{"compound": "a-Ga-Zn-O (cation ratio Ga:Zn = 1:2)", "system": "Zn atom (neighbours O at 1.88, 1.98 and 2.20 Å; H at 1.94 Å; nearest metal Zn at 2.59 Å; 1.68 Å from the defect) at an O vacancy holding one H (charge 0; as H on metal; the missing O was bonded to 1 Ga and 3 Zn; nearest metals Zn at 1.7 Å, Zn at 2.0 Å, Zn at 2.1 Å, Ga at 2.2 Å and Zn at 3.3 Å)", "method": "DFT (r2SCAN)", "remark": "not checked against measurements; a learned potential made the glass; the isotropic part lacks core polarization; this form is never the stable one in HSE06", "zinc-67 isotropic hyperfine constant [MHz]": 113, "principal value of A(⁶⁷Zn) with the smallest magnitude [MHz]": 104, "principal ⁶⁷Zn HFCC (middle in magnitude) [MHz]": 111, "zinc-67 principal hyperfine parameter A of largest magnitude [MHz]": 125}
{"compound": "low-density non-crystalline InGaZnO4 (mass density 5.24 g/cm³)", "system": "Zn atom (neighbours O at 1.86 and 2.00 Å; H at 1.64 Å; nearest metal Ga at 2.74 Å; 1.59 Å from the defect) at an O vacancy holding one H (charge 0; as H on metal; the missing O was bonded to 2 Ga and 1 Zn; nearest metals Zn at 1.6 Å, Ga at 1.9 Å, Ga at 2.7 Å, Zn at 2.8 Å and Zn at 3.6 Å)", "method": "DFT (r2SCAN)", "remark": "not checked against measurements; a learned potential made the glass; the isotropic part lacks core polarization; this form is never the stable one in HSE06", "zinc-67 isotropic hyperfine constant [MHz]": 1.5, "principal value of A(⁶⁷Zn) with the smallest magnitude [MHz]": -6.0, "principal ⁶⁷Zn HFCC (middle in magnitude) [MHz]": -9.0, "zinc-67 principal hyperfine parameter A of largest magnitude [MHz]": 19.5}
{"compound": "amorphous indium gallium zinc oxide with an atomic ratio of In:Ga:Zn = 1:1:4", "system": "Zn atom (neighbours O at 1.89, 2.01 and 2.46 Å; nearest metal Zn at 2.87 Å; 1.51 Å from the defect) with the most spin in its sphere at an O vacancy with one H 2.2 Å away (charge 0; as H on metal; the missing O was bonded to 4 Zn; the metals nearest to the vacant site are Zn at 1.5 Å, Zn at 2.3 Å, Zn at 2.9 Å, Zn at 3.1 Å and Zn at 3.2 Å)", "method": "LAK on r2SCAN geometries", "remark": "not checked against measurements; a learned potential made the glass; it may ionize in a larger cell; the isotropic part lacks core polarization; this form is never the stable one in HSE06", "zinc-67 isotropic hyperfine constant [MHz]": 585, "principal value of A(⁶⁷Zn) with the smallest magnitude [MHz]": 575, "principal ⁶⁷Zn HFCC (middle in magnitude) [MHz]": 577, "zinc-67 principal hyperfine parameter A of largest magnitude [MHz]": 605}
{"compound": "a-In-Zn-O (cation ratio In:Zn = 1:5)", "system": "Zn atom (neighbours O at 1.95, 1.96, 2.05, 2.12 and 2.45 Å; nearest metal Zn at 2.87 Å; 5.66 Å from the defect) at an O vacancy holding one H (charge 0; as H on metal; the missing O was bonded to 3 In; nearest metals In at 2.1 Å, In at 2.2 Å, In at 2.8 Å, In at 3.5 Å and Zn at 3.6 Å)", "method": "LAK on r2SCAN geometries", "remark": "not checked against measurements; a learned potential made the glass; it may ionize in a larger cell; the isotropic part lacks core polarization; this form is never the stable one in HSE06", "zinc-67 isotropic hyperfine constant [MHz]": 7.1, "principal value of A(⁶⁷Zn) with the smallest magnitude [MHz]": 6.4, "principal ⁶⁷Zn HFCC (middle in magnitude) [MHz]": 6.6, "zinc-67 principal hyperfine parameter A of largest magnitude [MHz]": 8.4}